| Crystal | Symmetry | System | Method | Remark | Result |
|---|---|---|---|---|---|
| Co₃Au₂AgPb₂ | #38 | - | r2SCAN | - | mass density 12.16 g cm⁻³; mean nearest-neighbor separation 2.588 Å; lattice parameter along the a axis 4.206 Å; b 5.959 Å; c lattice constant 11.91 Å; mean first-shell distance at the Co site 2.716 Å |
| Mg₃Cd₂S₅ | #160 | - | r2SCAN+rVV10 | - | mass density 3.719 g cm⁻³; mean nearest-neighbor separation 2.483 Å; lattice parameter along the a axis 3.822 Å; c lattice constant 48.50 Å; average of the 3 shortest interatomic distances from the Mg site 2.486 Å |
| TaMnRh6 | P4/mmm | - | PBEsol | - | mass density 12.77 g cm⁻³; mean nearest-neighbor separation 2.677 Å; lattice parameter along the a axis 5.399 Å; c lattice constant 3.808 Å; average of the 12 shortest interatomic distances from the Mn site 2.685 Å |
| CoPt₃Al₁₂ | #123 | - | PBEsol | - | mass density 6.963 g cm⁻³; mean nearest-neighbor separation 2.701 Å; lattice parameter along the a axis 3.864 Å; c lattice constant 15.46 Å; average of the 12 shortest interatomic distances from the Al site 2.733 Å |
| Pb₄GeSe₅ | #79 | - | r2SCAN | - | mass density 7.566 g cm⁻³; mean nearest-neighbor separation 2.874 Å; lattice parameter along the a axis 9.613 Å; c lattice constant 6.158 Å; mean first-shell distance at the Se site 3.035 Å |
| W₂RuPt | #123 | - | r2SCAN | - | mass density 18.38 g cm⁻³; mean nearest-neighbor separation 2.761 Å; lattice parameter along the a axis 3.904 Å; c lattice constant 3.935 Å; average of the 12 shortest interatomic distances from the Pt site 2.768 Å |
| HfV₂C | #63 | - | r2SCAN | - | mass density 9.646 g cm⁻³; mean nearest-neighbor separation 2.272 Å; lattice parameter along the a axis 3.166 Å; b 9.110 Å; c lattice constant 6.981 Å; average of the 15 shortest interatomic distances from the Hf site 2.840 Å |
| NaCuH₂S₂ | #6 | - | r2SCAN | - | mass density 2.640 g cm⁻³; mean nearest-neighbor separation 1.713 Å; lattice parameter along the a axis 4.043 Å; b 4.095 Å; c lattice constant 5.825 Å; lattice parameter β (conventional cell) 95.30 ° |
| Ga₂SeS | #160 | ordered R3m structure with 50% unlike-atom pairs | HSE06+D3 | - | mass density 4.382 g cm⁻³; mean nearest-neighbor separation 2.374 Å; lattice parameter along the a axis 7.363 Å; c lattice constant 24.26 Å |
| CoNi₃S₄ | #215 | - | PBEsol | - | mass density 4.780 g cm⁻³; mean nearest-neighbor separation 2.176 Å; lattice parameter along the a axis 5.016 Å; average of the 10 shortest interatomic distances from the Co site 2.377 Å |
| NiAgCuAl₅ | #156 | - | r2SCAN | - | mass density 5.083 g cm⁻³; mean nearest-neighbor separation 2.448 Å; lattice parameter along the a axis 4.218 Å; c lattice constant 7.741 Å; average of the 11 shortest interatomic distances from the Ni site 2.612 Å |
| MnPt₂Cd | #123 | - | r2SCAN | - | mass density 14.54 g cm⁻³; mean nearest-neighbor separation 2.745 Å; lattice parameter along the a axis 2.906 Å; c lattice constant 7.542 Å; average of the 12 shortest interatomic distances from the Mn site 2.768 Å |
| Sr₂Zn₃Ga₄Pb | #115 | - | r2SCAN | - | mass density 6.513 g cm⁻³; mean nearest-neighbor separation 2.750 Å; lattice parameter along the a axis 4.438 Å; c lattice constant 11.10 Å; average of the 4 shortest interatomic distances from the Pb site 2.787 Å |
| Ru₄Ni₅Pt | #38 | - | PBEsol | - | mass density 12.25 g cm⁻³; mean nearest-neighbor separation 2.548 Å; lattice parameter along the a axis 3.646 Å; b 3.646 Å; c lattice constant 18.20 Å; average of the 12 shortest interatomic distances from the Ru site 2.574 Å |
| KReF₆ | #225 | [110] axis strained uniaxially by +3% | PBEsol | - | mass density 3.071 g cm⁻³; mean nearest-neighbor separation 1.981 Å; shortest center-to-vertex distance in the F coordination polyhedron 1.890 Å; largest F–ligand distance in the first coordination shell 1.891 Å; mean ε_trans -1.396 % |
| Mn₂HgS₂Te | #44 | - | PBEsol | not the ground state | mass density 5.575 g cm⁻³; mean nearest-neighbor separation 2.472 Å; lattice parameter along the a axis 4.184 Å; b 12.42 Å; c lattice constant 5.758 Å; average of the 4 shortest interatomic distances from the Mn site 2.478 Å |